Simulation summary

compound; space group; case; functional; remark; result
reaction W(Cp)* → W(cyclo[CCHCHCHCH])* + H* on W(110); -; -; harmonic transition-state theory on RPBE//rev-vdW-DF2; an adsorbate's ring lies on the surface, and has nearly left its metal; log10 of the backward rate constant in s⁻¹ (300 °C, per site at unit coverages) 7.5
Si₂Ge≡Si• defect at a HfO2/SiO2 dielectric on Si0.5Ge0.5(001) pseudomorphic to Si; -; 0.5 Å into the Si0.5Ge0.5 from interface 1, the upper (001) face of Si0.5Ge0.5 against SiO2, total charge 0, reaction: Si-H → bare Si + H in a nearby bond; HISS; "one path at one site in one model; the products have a lower arrangement; the same calculation in HSE06 missed its lab check"; "reverse barrier 0.78 eV; reaction energy (final less initial state) 2.03 eV"
the gas-phase ion-pair formation e⁻ + MgCp(OtBu) → Mg(OtBu)⁺ (rearranged) + Cp⁻ + e⁻; -; -; ωB97M-V//ωB97X-D3(BJ); not checked against measurements; thermochemical threshold energy at 0 K 8.79 eV
silicon (Si); Fd-3m; ordered alloy with nitrogen at a site fraction x = 1/16 on the silicon sublattice, neutral Si15N supercell, space group R3m, uniaxial tension along [111], all other stress components relaxed; r2SCAN; "run without spin, though a magnetic state lies lower at the highest stress; the cell distorts with no load, and only one orientation of that was followed"; "shortest Si-Si distance (among the unstrained crystal's neighbours, at the highest stress) 2.26 Å; longest Si-Si distance (among the unstrained crystal's neighbours, at the highest stress) 2.78 Å; shortest Si-N distance (among the unstrained crystal's neighbours, at the highest stress) 1.85 Å; longest Si-N distance (among the unstrained crystal's neighbours, at the highest stress) 1.85 Å"
elementary step Ti(cyclo[CCHCHCHCH])* → Ti* + cyclo[CCHCHCHCH]* over TiN(100) with mixed N/Ti termination; -; -; harmonic transition-state theory on rev-vdW-DF2; this method missed its lab check on barriers; "log10 of the forward rate constant in s⁻¹ (200 °C) -17.7; log10 of the forward rate constant in s⁻¹ (300 °C) -12.2; log10 of the forward rate constant in s⁻¹ (400 °C) -8.3; log10 of the backward rate constant in s⁻¹ (300 °C, per site at unit coverages) 8.3"
(2×2)-O/Ru(0001) (0.25 ML, hcp hollow); -; "O atom (in C12H9Co2O6; bonded to C, and to Ru of the surface; O-C 1.24 Å, O-surface Ru 2.19 Å; one of 2 alike) of reacted dicobalt hexacarbonyl tert-butylacetylene (split into C12H9Co2O6 (on O and Ru) and H (on Ru)), adsorbate coverage of 0.57 per nm²"; RPBE ΔSCF on r²SCAN+rVV10 geometries; "not checked against measurements; other products may be lower"; core-level O 1s binding-energy shift (relative to O bonded to C in gaseous CCTBA, after adding the adsorbate-free surface's work function) -3.41 eV
the reaction Ni(CH2CHCH2)2* → Ni(CH2CHCH2)* + CH2CHCH2* on Ni/Si-terminated NiSi(111) precovered with 2.6 N(CH3)2 per nm²; -; 1.16 nm² cell; harmonic transition-state theory on optB88-vdW//rev-vdW-DF2; "the same calculation in rev-vdW-DF2 missed its lab check on clean surfaces' barriers; the layer rearranges into a higher form than its reference, and a lower one may exist; any barrier to entering the layer is left out; no saddle was found on the path; may be too fast, as any rise to the separated fragments isn't counted"; log10 of the reaction probability per collision from the gas (300 °C, if the layer doesn't block it) 0.0
Al(C2H5)2_ads + CuI_ads → Al(C2H5)2I_ads + Cu_ads on mixed Al/Cu-terminated θ-CuAl2(101); -; -; RPBE//rev-vdW-DF2; "this method puts whole depositions too far uphill; a bond is so stretched that an adsorbate may be little more than its pieces"; reaction energy (each species adsorbed separately) -0.13 eV
amorphous 5:1:3 indium-gallium-zinc oxide; -; "O atom (bonded to 1 Ga and 3 Zn; 2.57 Å from the defect) at interstitial H (charge -1; as H on metal; nearest metals Zn at 1.7 Å, In at 1.9 Å, Zn at 2.5 Å, Ga at 2.9 Å and In at 3.2 Å)"; r2SCAN; "not checked against measurements; a learned potential made the glass; usually not the lowest form at this charge; without the cell's charged background, about 0.2 eV higher per unit of positive charge; with the core hole its sign may differ"; "initial-state O 1s binding-energy shift (relative to its element's mean in the defect-free film) 0.04 eV; initial-state O 1s binding-energy shift (relative to the same atom without the defect) -0.30 eV"
alpha-alumina; -; Zr(Al), μ_tot(q = 0) = 1 μB, μ_tot(q = -1) = 2 μB; HISS; such values missed their lab check; "vertical emission energy if radiative (electron capture at charge 0) 0.18 eV; vertical photoionization energy (electron release from charge -1) 2.55 eV; vertical emission energy if radiative (hole capture at charge -1) 6.90 eV; vertical photoionization energy (hole release from charge 0) 9.27 eV"
monoclinic zirconia; P2_1/c; Ge(Zr)-Mg(Zr) pair, charge -1, spin 1/2, about C1 symmetry, nucleus: Ge with 6 O at 1.85 to 2.04 Å, part of the defect, 1.85 Å from the atom with the most spin; r²SCAN on HSE06 geometries; this charge is never the stable one; "quadrupole coupling eQVzz/h of ⁷³Ge 9.47 MHz; net spin on the atom (in its Voronoi cell) -0.006 electrons"
Ti(N(CH3)2)2Cl adsorbed on Si/Ti-terminated C54-TiSi2(131) (axes a < b < c); -; -; r²SCAN+rVV10//rev-vdW-DF2; the same calculation in rev-vdW-DF2 missed its lab check; formation energy (against Ti(s), CH4(g), NH3(g), HCl(g) and H2(g)) -2.08 eV
Si3H8* → SiH3SiHSiH3* + H* on Br-precovered, Si-terminated Mo3Si(110) (7.4 Br/nm²); -; surface cell area 1.35 nm²; harmonic transition-state theory on r²SCAN+rVV10//rev-vdW-DF2; "the same calculation in rev-vdW-DF2 missed its lab check on clean surfaces' barriers; it may split as it lands; the saddle has no imaginary mode on a rigid slab"; "log10 of the forward rate constant in s⁻¹ (200 °C) -1.1; log10 of the forward rate constant in s⁻¹ (300 °C) 0.8; log10 of the forward rate constant in s⁻¹ (400 °C) 2.1"
gas-phase proton-transfer reaction Rh(CH2CHCH2)(CO)2 + CH3SH → Rh(CH3S)(CO)2 + CH3CHCH2; -; -; ωB97X-D3(BJ); -; "Rh-C distance (reacting bond in the first reactant) 2.17 Å; Rh-C Mayer bond order (reacting bond in the first reactant) 1.51; Hirshfeld charge on the Rh in the first reactant 0.16 e; H-S distance (reacting bond in the second reactant) 1.34 Å; H-S Mayer bond order (reacting bond in the second reactant) 0.98"
interstitially incorporated Rh in amorphous ZnSnO3; -; charge state q = -1, electron chemical potential at midgap, average over the cells' most stable sites; HSE06 on r²SCAN geometries; "not checked against measurements; a learned potential made the glass; charge or spin leaves the guest in some cells; an electronic state is unsure"; solution energy (against a free Rh atom) -1.31 eV
gas-phase protolysis ScCp2Cl + HI → ScCp2I + HCl; -; -; collision-limit rate theory on r²SCAN-D4//ωB97X-D3(BJ); "the same calculation in ωB97M-V missed its lab check on rates; no saddle was found, and the real rate may be far lower"; "log10 of an upper bound on the rate constant in cm³ molecule⁻¹ s⁻¹ (100 °C, high-pressure limit) -10.5; log10 of an upper bound on the rate constant in cm³ molecule⁻¹ s⁻¹ (200 °C, high-pressure limit) -10.4; log10 of an upper bound on the rate constant in cm³ molecule⁻¹ s⁻¹ (300 °C, high-pressure limit) -10.3; log10 of an upper bound on the rate constant in cm³ molecule⁻¹ s⁻¹ (400 °C, high-pressure limit) -10.2"